Relaxed structures from a DFT study of an As vacancy near the interface of HfO2 on Ga-terminated GaAs(001)

They can include metastable forms and reference structures, such as a clean host or a free molecule. Learned potentials proposed many of the starting structures, and made any amorphous part.

A periodic cell (As39Ga48H2Hf38O87, charge -1), relaxed in HSE06:
214
Lattice="11.3358 0 0 0 11.3358 0 0.2078 -0.655 27.7449" pbc="T T T"
Ga 8.303 0.383 0.248
Ga 3.38 10.882 0.23
Ga 5.508 8.322 0.252
Ga 11.066 3.069 0.391
Ga 5.93 2.718 0.467
Ga 2.508 5.557 0.472
Ga 0.417 8.184 0.581
Ga 8.7 5.608 0.789
As 7.19 9.809 1.547
As 4.36 1.314 1.676
As 9.94 1.396 1.763
As 4.203 6.903 1.768
As 1.681 9.852 1.776
As 1.343 4.098 1.925
As 7.165 4.19 1.966
As 10.135 7.083 2.021
Ga 0.14 -0.047 3.114
Ga 5.819 11.218 3.108
Ga 2.938 2.701 3.184
Ga 8.603 8.578 3.194
Ga 8.609 2.76 3.32
Ga 5.701 5.639 3.257
Ga 2.921 8.377 3.278
Ga 0.117 5.613 3.431
As 1.511 1.335 4.607
As 7.179 1.302 4.637
As 4.317 4.166 4.631
As 7.174 7.089 4.578
As 4.372 9.855 4.589
As 10.057 9.936 4.614
As 10.003 4.18 4.735
As 1.545 7.043 4.782
Ga 2.938 -0.08 6.036
Ga 5.784 2.769 6.049
Ga 5.778 8.472 6.042
Ga 8.653 -0.019 6.097
Ga 0.139 2.766 6.094
Ga 2.949 5.573 6.137
Ga 8.559 5.659 6.05
Ga 0.094 8.525 6.121
As 4.364 1.338 7.434
As 9.986 7.065 7.45
As 10.049 1.409 7.536
As 1.524 4.166 7.525
As 7.2 4.209 7.471
As 4.375 7.055 7.47
As 7.202 9.877 7.452
As 1.502 9.965 7.56
Ga 5.791 -0.048 8.878
Ga 3.011 2.749 8.903
Ga 11.316 5.566 8.878
Ga 5.812 5.659 8.884
Ga 2.918 8.451 8.893
Ga 8.597 8.479 8.89
Ga 8.689 2.889 8.973
Ga 0.131 0.11 9.083
As 4.409 4.226 10.245
As 1.472 6.971 10.199
As 7.221 1.368 10.274
As 7.208 7.071 10.336
As 4.386 9.844 10.284
As 9.969 9.917 10.316
As 1.65 1.55 10.529
As 10.189 4.116 10.466
Ga 2.686 5.363 11.632
Ga 8.607 5.524 11.633
Ga 11.41 8.409 11.573
Ga 3.016 -0.071 11.718
Ga 5.816 2.804 11.651
Ga 8.576 -0.009 11.821
Ga 5.705 8.406 11.759
Ga 1.514 3.263 12.548
As 10.323 1.56 12.771
As 4.214 6.88 12.977
As 1.509 9.748 12.959
As 4.423 1.433 13.127
As 7.2 4.205 13.149
As 9.854 7.137 13.068
As 6.989 9.883 13.274
Ga 11.068 10.996 14.034
Ga 8.708 2.586 14.213
Ga 5.48 5.403 14.424
Ga 2.788 8.228 14.393
Ga 6.027 0.407 14.621
Ga 3.066 2.911 14.632
Ga 8.541 8.594 14.624
O 7.642 1.266 14.916
O 9.767 9.956 14.945
Ga 11.154 6.759 14.979
O 1.653 6.917 15.181
O 4.144 4.351 15.266
H 3.413 9.148 15.492
O 0.489 -0.114 15.738
O 9.049 2.976 16.061
O 3.117 2.006 16.223
O 5.949 5.948 16.156
O 8.267 7.736 16.316
O 5.816 0.868 16.439
O 10.984 8.092 16.389
O 10.909 5.597 16.456
O 5.589 9.018 16.783
Hf 10.402 10.206 16.914
Hf 1.622 0.894 17.014
Hf 7.805 1.478 17.001
O 3.286 -0.255 17.118
O 8.714 -0.175 17.229
O 0.752 2.762 17.158
Hf 4.264 5.133 17.247
O 3.596 7.161 17.192
Hf 10.377 3.808 17.321
Hf 1.577 6.954 17.267
Hf 6.433 7.441 17.454
O 2.236 5.065 17.681
Hf 9.777 7.215 17.822
O 1.812 8.916 17.831
Hf 3.905 9.318 17.798
Hf 4.524 1.327 17.91
O 11.337 0.258 18.187
O 4.077 3.39 18.306
O 9.212 5.265 18.375
O 6.518 1.904 18.648
O 9.142 2.347 18.586
O 10.33 9.09 18.628
O 5.397 5.955 18.708
Hf 1.98 3.478 18.899
O 0.232 6.936 18.884
O 7.96 7.7 18.853
O 2.46 1.457 18.972
O 4.887 -0.327 19.058
O 11.249 3.813 19.225
O 5.037 8.373 19.334
Hf 0.883 8.96 19.649
Hf 10.582 1.126 19.854
O 2.555 7.239 20.031
O 2.693 10.038 20.12
Hf 9.599 4.658 20.235
Hf 7.633 2.085 20.299
O 8.822 0.43 20.424
Hf 4.536 6.687 20.502
O 2.269 4.534 20.611
O 0.187 10.724 20.665
Hf 7.919 8.009 20.793
Hf 4.835 9.915 20.769
O 7.695 4.064 20.866
O 0.794 1.859 21.055
O 9.723 2.709 21.118
O 9.244 6.497 21.135
Hf 2.288 0.404 21.174
O 6.765 9.656 21.227
O 5.025 4.72 21.323
O 6.462 6.756 21.336
Hf 1.441 6.363 21.48
O 0.481 8.173 21.503
O 11.145 5.066 21.555
O 9.241 9.344 21.601
O 3.48 2.158 21.747
O 6.727 1.119 21.806
O 4.391 8.284 21.937
O 4.167 -0.096 22.103
Hf 8.054 -0.432 22.245
Hf 3.395 4.046 22.275
Hf 6.673 4.933 22.449
O 3.205 6.186 22.438
Hf 11.268 3.11 22.462
Hf 11.056 9.828 22.623
O 1.599 10.724 22.77
Hf 10.02 6.291 23.11
O 9.868 0.128 23.177
O 1.633 3.865 23.256
Hf 4.718 1.427 23.395
O 7.96 6.226 23.368
O 0.67 6.422 23.525
O 6.349 3.013 23.582
O 9.909 4.223 23.555
O 10.096 8.307 23.736
Hf 4.129 7.611 23.845
O 0.333 1.94 24.025
O 7.591 10.22 24.04
O 5.549 5.595 24.061
O 3.901 3.375 24.226
O 4.333 9.751 24.402
O 2.982 1.076 24.496
O 2.289 8.279 24.548
O 5.994 7.955 24.597
Hf 2.4 10.363 24.718
O 11.491 10.209 24.791
O 5.888 0.691 24.87
Hf 10.542 0.692 25.148
Hf 1.913 2.893 25.101
O 3.328 6.111 25.224
O 9.133 2.146 25.304
O 9.623 6.264 25.294
Hf 7.382 6.508 25.313
Hf 6.135 9.825 25.284
Hf 7.118 2.337 25.355
Hf 1.381 6.548 25.422
O 7.757 4.374 25.534
Hf 9.844 4.229 25.584
O 0.604 4.552 25.587
Hf 9.889 8.779 25.636
Hf 4.731 4.686 25.711
O 7.978 8.335 26.11
O 0.5 1.792 26.466
O 9.546 10.664 26.464
O 11.413 7.908 26.557
O 2.496 10.621 26.626
O 5.72 3.067 26.658
O 3.077 3.874 26.672
O 5.841 6.222 26.715
O 7.331 0.978 27.233
O 5.082 9.268 27.178
H 8.246 5.928 27.485
O 1.766 6.31 27.518
O 10.032 3.745 27.591

A periodic cell (As39Ga48H2Hf38O87, charge -2, net moment 1 μB), relaxed in HSE06:
214
Lattice="11.3358 0 0 0 11.3358 0 0.2078 -0.655 27.7449" pbc="T T T"
Ga 8.277 0.38 0.239
Ga 5.483 8.323 0.237
Ga 3.34 10.88 0.202
Ga 5.893 2.715 0.447
Ga 11.032 3.07 0.377
Ga 2.485 5.569 0.455
Ga 0.388 8.181 0.568
Ga 8.665 5.608 0.781
As 7.165 9.799 1.534
As 4.322 1.308 1.657
As 9.912 1.392 1.757
As 4.184 6.905 1.759
As 1.653 9.85 1.764
As 1.317 4.094 1.899
As 7.135 4.18 1.952
As 10.117 7.066 2.014
Ga 0.109 -0.059 3.09
Ga 5.783 11.205 3.078
Ga 2.902 2.697 3.151
Ga 5.682 5.636 3.236
Ga 8.578 8.56 3.164
Ga 8.57 2.747 3.303
Ga 2.9 8.377 3.256
Ga 0.092 5.581 3.411
As 1.481 1.325 4.578
As 7.132 1.291 4.612
As 4.287 4.16 4.593
As 7.166 7.073 4.566
As 4.353 9.845 4.579
As 10.029 9.911 4.583
As 9.966 4.157 4.725
As 1.532 7.011 4.737
Ga 2.91 -0.08 6.005
Ga 8.601 -0.055 6.042
Ga 5.73 2.762 6.013
Ga 5.771 8.457 6.023
Ga 0.092 2.724 6.068
Ga 2.954 5.579 6.104
Ga 8.534 5.635 6.051
Ga 0.068 8.467 6.053
As 4.32 1.351 7.42
As 1.513 4.147 7.449
As 9.987 7.032 7.439
As 7.184 9.86 7.44
As 10.006 1.33 7.491
As 7.126 4.201 7.453
As 4.391 7.032 7.462
As 1.485 9.888 7.461
Ga 5.752 -0.047 8.843
Ga 0.08 5.574 8.83
Ga 2.944 8.47 8.836
Ga 2.948 2.774 8.883
Ga 8.566 2.774 8.865
Ga 8.588 8.446 8.871
Ga 0.066 -0.078 8.969
Ga 5.781 5.643 8.953
As 1.559 6.981 10.16
As 7.163 1.334 10.277
As 1.515 1.41 10.3
As 4.327 4.215 10.314
As 9.97 4.204 10.25
As 4.353 9.891 10.267
As 7.19 7.115 10.351
As 9.947 9.812 10.352
Ga 11.42 8.264 11.601
Ga 2.944 -0.011 11.684
Ga 5.76 2.774 11.685
Ga 0.107 2.854 11.731
Ga 8.674 5.717 11.723
Ga 8.41 -0.172 11.811
Ga 2.949 5.689 11.767
Ga 5.841 8.643 11.792
As 10.045 1.296 12.91
As 1.559 9.71 12.872
As 4.461 7.093 13.049
As 7.216 4.251 13.05
Ga 1.287 4.521 13.142
As 10.506 6.54 13.126
As 4.324 1.433 13.17
As 7.182 9.798 13.429
Ga 11.177 10.84 14.073
Ga 8.621 2.686 14.241
Ga 5.58 5.432 14.424
Ga 2.819 8.249 14.396
Ga 6.01 0.314 14.684
Ga 3.141 3.034 14.683
O 7.445 1.47 14.926
O 9.88 9.779 14.903
O 1.671 6.987 15.014
Ga 9.722 7.911 14.978
O 4.258 4.388 15.289
H 3.413 9.294 15.447
O 0.546 -0.129 15.76
O 9.067 3.005 16.042
O 3.109 1.965 16.167
O 6.057 5.863 16.161
O 8.469 7.447 16.329
O 5.833 0.726 16.54
O 10.941 8.121 16.465
O 5.682 8.88 16.737
O 11.001 5.624 16.773
Hf 1.414 6.887 16.942
Hf 7.809 1.507 16.988
O 3.529 7.127 16.995
Hf 10.43 10.206 16.958
O 8.739 -0.163 17.121
Hf 1.687 0.873 17.066
O 0.759 2.75 17.169
O 3.369 -0.297 17.344
Hf 4.292 5.2 17.252
Hf 6.669 7.368 17.337
Hf 10.389 3.829 17.353
O 2.25 5.088 17.603
Hf 3.868 9.088 17.581
O 1.776 8.825 17.76
Hf 4.573 1.389 18.016
Hf 9.887 7.146 17.978
O 11.36 0.263 18.198
O 4.085 3.449 18.293
O 9.119 5.227 18.439
O 6.573 2.078 18.569
O 9.162 2.305 18.584
O 5.405 6.143 18.667
O 10.377 9.122 18.681
Hf 1.959 3.544 18.846
O 8.01 7.753 18.868
O 2.443 1.538 18.98
O 0.258 6.932 19.085
O 11.235 3.813 19.256
O 4.859 8.578 19.314
O 4.944 0.238 19.552
Hf 0.943 8.95 19.628
Hf 10.576 1.124 19.863
O 2.581 7.321 20.067
O 2.681 10.113 20.158
Hf 7.617 2.09 20.292
Hf 9.573 4.649 20.267
O 8.794 0.429 20.41
Hf 4.517 6.812 20.505
O 2.238 4.564 20.592
O 0.178 10.745 20.674
Hf 7.929 8.059 20.799
Hf 4.801 10.033 20.78
O 7.66 4.062 20.888
O 0.767 1.874 21.086
O 9.685 2.701 21.131
O 9.227 6.513 21.149
Hf 2.292 0.461 21.184
O 6.751 9.691 21.208
O 4.983 4.81 21.293
O 6.465 6.81 21.317
Hf 1.393 6.403 21.417
O 0.506 8.231 21.534
O 11.117 5.068 21.579
O 9.235 9.379 21.61
O 3.5 2.2 21.761
O 6.746 1.167 21.852
O 4.417 8.33 21.973
Hf 8.032 -0.403 22.249
O 4.099 -0.099 22.249
Hf 3.36 4.105 22.245
Hf 6.636 4.991 22.415
O 3.149 6.234 22.431
Hf 11.243 3.121 22.466
Hf 11.051 9.856 22.603
O 1.554 -0.527 22.799
Hf 10 6.302 23.113
O 9.842 0.164 23.185
O 1.612 3.87 23.253
Hf 4.681 1.471 23.411
O 7.935 6.24 23.374
O 0.643 6.429 23.52
O 6.317 3.071 23.605
O 9.872 4.234 23.564
O 10.071 8.319 23.728
Hf 4.112 7.634 23.846
O 0.303 1.972 24.047
O 5.51 5.637 24.042
O 7.579 10.225 24.043
O 3.866 3.422 24.219
O 2.96 1.121 24.549
O 2.257 8.302 24.534
O 4.312 9.749 24.465
O 5.985 7.975 24.606
Hf 2.387 10.389 24.699
O 11.458 10.217 24.796
O 5.88 0.714 24.869
Hf 10.514 0.701 25.135
Hf 1.892 2.915 25.097
O 3.305 6.13 25.236
O 9.106 2.161 25.32
Hf 7.096 2.364 25.338
O 9.596 6.283 25.306
Hf 7.365 6.529 25.31
Hf 6.132 9.843 25.291
Hf 1.36 6.574 25.398
Hf 9.825 4.244 25.58
O 7.737 4.401 25.559
O 0.578 4.575 25.596
Hf 9.872 8.794 25.621
Hf 4.71 4.699 25.683
O 7.959 8.355 26.123
O 0.475 1.799 26.473
O 9.521 10.675 26.466
O 11.389 7.918 26.555
O 2.437 10.623 26.622
O 5.696 3.076 26.654
O 3.066 3.887 26.674
O 5.819 6.234 26.712
O 7.294 0.963 27.242
O 5.056 9.277 27.196
H 8.201 5.959 27.522
O 1.751 6.327 27.515
O 10 3.75 27.596

A periodic cell (As39Ga48H2Hf38O87, charge -4, net moment 1 μB), relaxed in HSE06:
214
Lattice="11.3358 0 0 0 11.3358 0 0.2078 -0.655 27.7449" pbc="T T T"
Ga 8.268 0.397 0.242
Ga 5.51 8.348 0.221
Ga 3.449 10.707 0.201
Ga 11.022 3.071 0.393
Ga 5.862 2.707 0.456
Ga 2.481 5.585 0.458
Ga 0.387 8.212 0.57
Ga 8.652 5.61 0.783
As 4.275 1.293 1.639
As 7.17 9.807 1.554
As 4.184 6.929 1.739
As 9.878 1.414 1.774
As 1.605 9.913 1.761
As 1.312 4.1 1.901
As 7.106 4.19 1.95
As 10.099 7.079 2.009
Ga 5.744 11.216 3.06
Ga 11.342 11.224 3.11
Ga 2.896 2.689 3.154
Ga 5.637 5.623 3.238
Ga 2.86 8.409 3.205
Ga 8.565 8.562 3.195
Ga 8.537 2.762 3.305
Ga 0.069 5.585 3.399
As 1.437 1.306 4.562
As 7.106 1.287 4.611
As 4.257 4.158 4.626
As 7.129 7.061 4.572
As 4.325 9.841 4.565
As 9.95 4.159 4.725
As 1.516 7.02 4.716
As 9.964 9.902 4.671
Ga 2.877 -0.09 5.993
Ga 5.71 2.746 6.02
Ga 5.724 8.447 6.025
Ga 8.538 -0.054 6.086
Ga 0.077 2.714 6.062
Ga 2.913 5.586 6.108
Ga 8.512 5.626 6.052
Ga 0.05 8.449 6.066
As 4.3 1.324 7.421
As 9.966 7.016 7.447
As 9.983 1.332 7.501
As 1.484 4.143 7.46
As 7.119 4.172 7.454
As 4.339 7.028 7.481
As 1.48 9.859 7.472
As 7.124 9.851 7.46
Ga 5.71 -0.07 8.876
Ga 11.397 -0.089 8.948
Ga 2.937 2.757 8.874
Ga 8.557 2.766 8.901
Ga 5.745 5.605 8.919
Ga 11.388 5.565 8.851
Ga 2.9 8.441 8.905
Ga 8.557 8.441 8.863
As 1.495 6.959 10.232
As 7.138 1.311 10.305
As 1.516 1.377 10.284
As 4.322 4.186 10.305
As 9.947 4.211 10.282
As 7.161 7.066 10.303
As 9.938 9.805 10.325
As 4.338 9.866 10.321
Ga 2.944 -0.014 11.726
Ga 5.732 2.747 11.72
Ga 0.139 2.884 11.687
Ga 8.65 5.747 11.74
Ga 11.306 8.232 11.665
Ga 8.461 -0.176 11.803
Ga 2.868 5.585 11.781
Ga 5.811 8.516 11.777
As 10.069 1.325 12.884
As 1.522 9.697 12.852
As 4.413 7.023 13.044
As 7.198 4.243 13.062
As 4.313 1.426 13.23
Ga 1.591 4.093 13.209
As 10.24 6.718 13.277
As 7.139 9.771 13.394
Ga 11.198 10.885 14.069
Ga 8.617 2.671 14.232
Ga 2.829 8.285 14.375
Ga 5.595 5.437 14.469
Ga 8.938 8.311 14.63
Ga 6 0.327 14.701
Ga 3.099 3.08 14.822
O 7.521 1.372 14.912
O 9.862 9.903 14.924
O 1.74 6.972 14.987
O 4.381 4.333 15.388
H 3.405 9.305 15.45
O 0.593 -0.126 15.751
O 9.069 2.998 16.032
O 6.047 6.001 16.179
O 3.179 1.985 16.287
O 8.354 7.697 16.333
O 5.858 0.753 16.545
O 10.974 8.136 16.497
O 11.018 5.629 16.771
O 5.61 8.998 16.762
Hf 1.391 6.919 16.874
Hf 10.482 10.157 16.935
Hf 7.851 1.472 16.989
Hf 1.701 0.865 17.086
O 3.529 7.168 17.058
O 8.776 -0.187 17.161
O 0.765 2.736 17.167
Hf 10.399 3.837 17.336
Hf 4.298 5.239 17.276
O 3.379 -0.277 17.355
Hf 6.588 7.493 17.403
O 2.252 5.095 17.563
Hf 3.825 9.121 17.678
O 1.743 8.864 17.759
Hf 9.883 7.183 17.884
Hf 4.592 1.422 18.013
O 11.403 0.229 18.205
O 4.102 3.484 18.343
O 9.123 5.231 18.401
O 6.608 2.073 18.573
O 9.201 2.29 18.565
O 5.415 6.134 18.704
O 10.348 9.13 18.701
Hf 1.979 3.56 18.818
O 8.01 7.753 18.885
O 2.452 1.546 19.008
O 11.254 3.843 19.235
O 0.199 6.938 19.15
O 4.962 8.561 19.321
O 4.957 0.22 19.532
Hf 0.899 8.946 19.612
Hf 10.606 1.117 19.845
O 2.61 7.3 20.022
O 2.724 10.091 20.113
Hf 9.6 4.69 20.237
Hf 7.667 2.102 20.285
O 8.836 0.428 20.41
Hf 4.538 6.799 20.516
O 2.245 4.555 20.58
O 0.213 10.738 20.669
Hf 7.957 8.059 20.809
Hf 4.845 10.035 20.784
O 7.689 4.079 20.876
Hf 2.322 0.449 21.147
O 0.778 1.854 21.09
O 9.71 2.724 21.092
O 9.247 6.522 21.173
O 4.998 4.801 21.296
O 6.487 6.807 21.335
O 6.781 9.692 21.262
Hf 1.398 6.41 21.369
O 0.564 8.248 21.549
O 11.135 5.064 21.576
O 9.274 9.386 21.614
O 6.803 1.175 21.838
O 3.509 2.2 21.76
O 4.419 8.333 21.958
O 4.133 -0.088 22.23
Hf 3.361 4.107 22.234
Hf 8.088 -0.39 22.258
Hf 6.653 4.976 22.414
O 3.157 6.237 22.402
Hf 11.253 3.113 22.453
Hf 11.097 9.861 22.606
O 1.599 -0.528 22.783
Hf 10.025 6.284 23.122
O 9.909 0.198 23.152
O 1.62 3.866 23.244
Hf 4.678 1.48 23.415
O 7.957 6.204 23.377
O 0.667 6.413 23.511
O 6.317 3.06 23.606
O 9.885 4.211 23.558
O 10.117 8.309 23.728
Hf 4.129 7.626 23.828
O 5.512 5.625 24.034
O 0.316 1.987 24.058
O 7.733 10.241 24.082
O 3.865 3.427 24.216
O 4.332 9.725 24.411
O 6.04 7.966 24.515
O 2.267 8.297 24.525
O 2.979 1.119 24.559
Hf 2.421 10.379 24.706
O 5.911 0.687 24.825
O 11.486 10.234 24.794
Hf 10.532 0.706 25.135
Hf 1.899 2.928 25.098
O 3.307 6.133 25.229
Hf 6.172 9.827 25.22
O 9.109 2.147 25.31
Hf 7.099 2.35 25.349
O 9.617 6.25 25.297
Hf 7.382 6.514 25.303
Hf 1.359 6.585 25.394
Hf 9.838 4.223 25.577
O 7.746 4.381 25.56
O 0.589 4.567 25.592
Hf 9.873 8.82 25.608
Hf 4.713 4.704 25.685
O 7.991 8.321 26.105
O 0.473 1.796 26.484
O 11.382 7.93 26.544
O 9.541 10.689 26.48
O 5.684 3.068 26.644
O 2.557 10.555 26.618
O 3.066 3.897 26.675
O 5.825 6.241 26.69
O 5.278 9.299 27.058
O 7.296 0.993 27.237
H 8.188 5.954 27.513
O 1.725 6.328 27.51
O 9.993 3.754 27.595
